We ran HSE06 hybrid DFT on SnWSSe3 (space group #6) and found that its calculated band gap is 0.00 eV. When Y2Zr2S7 (space group Fd-3m) is calculated with vdW-DF2, the calculated band gap is 0.83 eV. We ran DFT (PBEsol) on Mn4AgAl5 (space group #123) and found that its density of states within about 0.2 eV of the Fermi level is 0.487 states/eV per atom, its spin polarisation near the Fermi level is -33.59 %, its largest spin moment on one atom is 2.233 μB, its magnetocrystalline anisotropy (positive for an easy axis) is 0.117 meV/atom, its magnetocrystalline anisotropy per volume (positive for an easy axis) is 1.399 MJ/m³ and its orbital moment of the most magnetic element is 0.030 μB. We ran HSE06+D3 on CFN (space group #59) (external pressure of 1.5 GPa) and found that its lattice constant a is 3.584 Å, its lattice constant b is 4.836 Å, its lattice constant c is 5.188 Å, its density is 1.663 g/cm³, its mean distance to the nearest neighbour is 1.187 Å and its mean distance from the F site to its first shell of neighbours is 1.254 Å. We ran HSE06 hybrid DFT on Sr2In6Si (space group #164) and found that its volume is 27.3 Å³/atom. We ran PET-OMat-S+D3(BJ) (machine-learned potential) on CaWO4 (space group #88) (shear strain of +2.25% between the [110] and [001] directions) and found that its energy relative to the unstrained cell is 0.488 meV/atom and its shear stress is 0.528 GPa. We ran r2SCAN+SOC on Ta4C3P (space group #166) (in the unit cell of Zr4C3P) and found that its density of states within about 0.2 eV of the Fermi level is 0.412 states/eV per atom. When ilmenite NiTiO3 (space group #148) (external pressure of 12 GPa) is calculated with HSE06 hybrid DFT, the largest spin moment on one atom is 1.700 μB. In experiments on NiTiO3 (ilmenite, R-3) at ambient pressure, the ordered moment is 2.25 μB (for Ni). When Sb4S3Se2Te (space group #156) is calculated with HSE06+D3, the calculated smallest direct gap is 0.775 eV. We ran SevenNet-0 (machine-learned potential) on K3SiTe3 (space group #12) and found that its shear modulus (Hill average) is 5.10 GPa, its Young's modulus (Hill average) is 13.18 GPa, its Poisson's ratio (Hill average) is 0.293, its longitudinal speed of sound in a polycrystal is 2.333 km/s, its transverse speed of sound in a polycrystal is 1.262 km/s and its elastic Debye temperature is 123.5 K. When TiSiO4 (space group #65) is calculated with DFT-LDA, the hole mass (harmonic mean over directions) is 1.750 m_e, the shear modulus (Hill average) is 153.9 GPa, the Young's modulus (Hill average) is 389.4 GPa, the Poisson's ratio (Hill average) is 0.265 and the longitudinal speed of sound in a polycrystal is 10.54 km/s. We ran PET-OMAD-S (machine-learned potential) on Li4Zn3 (space group #191) (remark: without LO-TO splitting) and found that its highest zone-center phonon frequency is 487 cm-1.